Calculated properties

Compound & Symmetry & System & Theory & Result \\
\hline
B2 RhGa & Pm-3m & (110) surface & PET-MAD, on a structure that it relaxed and DFT didn't & adsorption energy of atomic oxygen with the structure optimized and evaluated by a machine-learning potential 0.64 eV; energy of adsorption of CO from a machine-learning force field (MLFF) at the MLFF-relaxed geometry -1.66 eV; ΔE_O* − ΔE_CO* (ML potential, structure optimized with the same potential) 2.30 eV \\
LaCo$_2$Ge$_2$ & I4/mmm & (001) slab & PET-MAD, on a structure that it relaxed and DFT didn't & adsorption energy of atomic oxygen with the structure optimized and evaluated by a machine-learning potential -0.63 eV; energy of adsorption of OH from a machine-learning force field (MLFF) at the MLFF-relaxed geometry -1.16 eV; ΔE_O* − ΔE_OH* (ML potential, structure optimized with the same potential) 0.54 eV \\
Ag$_6$TlPo$_4$ & I4/mmm & (001) slab & PET-MAD, on a structure that it relaxed and DFT didn't & adsorption energy of atomic oxygen with the structure optimized and evaluated by a machine-learning potential 2.19 eV; energy of adsorption of OOH from a machine-learning force field (MLFF) at the MLFF-relaxed geometry 3.81 eV; ΔE_O* − ΔE_OOH* (ML potential, structure optimized with the same potential) -1.62 eV \\
TmPt$_3$ & Pm$\bar{3}$m & (111) slab & PET-MAD, on a structure that it relaxed and DFT didn't & adsorption energy of atomic oxygen with the structure optimized and evaluated by a machine-learning potential 0.23 eV; energy of adsorption of CO from a machine-learning force field (MLFF) at the MLFF-relaxed geometry -1.88 eV; ΔE_O* − ΔE_CO* (ML potential, structure optimized with the same potential) 2.12 eV \\